Calculated properties

Task: estimate the DFT-HSE06 result for the tetragonal ordered Zr<sub>0.8</sub>Ti<sub>0.2</sub>C(110) surface (#139) (4.6 Å film) (remark: doubtful: it includes the strain energy of another functional's geometry).
Answer: surface energy 1.7 J/m²

Q: What does DFT-r2SCAN give for the orthorhombic Zn<sub>2</sub>Hg<sub>2</sub>CdSe<sub>5</sub>(100) surface (#44) (6.2 Å film)?
A: The surface energy is 0.3 J/m².

Task: estimate the MACE-MPA-0 (machine-learned potential) result for the monoclinic Ga<sub>2</sub>Mg<sub>5</sub>(001) surface (#15) (6.8 Å film).
Answer: surface energy 0.7 J/m²

Task: estimate the MACE-MPA-0 (machine-learned potential) result for the (110) surface of MgAuIn (F-43m) (4.5 Å film).
Answer: surface energy 0.6 J/m²

Task: estimate the HSEsol result for the (110) surface of Hf2NbCN2 (I4mm) (11.2 Å film) (remark: doubtful: it includes the strain energy of another functional's geometry).
Answer: surface energy 1.7 J/m²

Q: What does DFT-HSE06 give for the orthorhombic ordered Hf<sub>0.5</sub>Ti<sub>1.5</sub>Ga(010) surface (#26) (8.3 Å film) (remark: doubtful: it includes the strain energy of another functional's geometry)?
A: The surface energy is 2.3 J/m².

Task: estimate the DFT-r2SCAN result for the (100) surface of UBC (Cmcm) (7.2 Å film).
Answer: surface energy 2.8 J/m²

Q: What does DFT-PBEsol give for the trigonal Pd<sub>2</sub>Co<sub>3</sub>Fe(11-20) surface (#164) (7.8 Å film)?
A: The surface energy is 2.2 J/m².

Task: estimate the Stillinger-Weber (force field) result for the monoclinic ZnCd<sub>2</sub>SeTe<sub>2</sub>(010) surface (#8) (8.8 Å film).
Answer: surface energy 0.7 J/m²

Q: What does r2SCAN+SOC give for the (001) surface of SrPo (Fm-3m) (10.1 Å film)?
A: The surface energy is 0.3 J/m².

Task: estimate the r2SCAN+D3(BJ) result for the (110) surface of PtPdTe4 (C2/m) (11.9 Å film) (remark: doubtful: it includes the strain energy of another functional's geometry).
Answer: surface energy 0.9 J/m²

Q: What does DFT-PBEsol give for the cubic SnMgSr<sub>2</sub>(110) surface (#225) (17.0 Å film)?
A: The surface energy is 0.6 J/m².